Simulation summary

* Yb2Co2SiC [Immm]: DFT-r2SCAN mean energy of the filled silicon 3p states measured from the Fermi level -3.35 eV, C 2p electron count per atom (filled states) 3.3, mean energy of the filled carbon 2p states measured from the Fermi level -3.87 eV
* LaScNi2Si2 [P-3m1]: DFT-r2SCAN Bader partial charge averaged over La sites 1.53 e, Bader partial charge averaged over Sc sites 1.55 e, Bader partial charge averaged over Ni sites -0.75 e, Bader partial charge averaged over Si sites -0.79 e